With PBEsol, we obtain for the (110) face of orthorhombic AgCuIn4 intermetallic (Cmme, orthorhombic) (9.4 Å slab) a surface energy of 0.65 J/m^2. Calculations on a substitutional Al dopant in cubic Ru (Fm-3m, cubic) (site fraction 1/27) with PBE yield a density of states N(E) averaged over approximately EF ± 0.4 eV of 1.075 states/eV per atom. Calculations on rhombohedral SnMgSe2 (tin magnesium selenide) (R-3m, rhombohedral) with PBE yield an atomic volume of 24.6 Å^3/atom. With PBEsol+D3(BJ), we obtain for the (0001) face of quartz (SiO2) (P3221, trigonal) (5.5 Å slab) (remark: doubtful: it includes the strain energy of another functional's geometry) a surface energy of 2.44 J/m^2. Experimentally, SiO2 (quartz, P3121) has a mean surface energy of 0.78 J/m² (powder).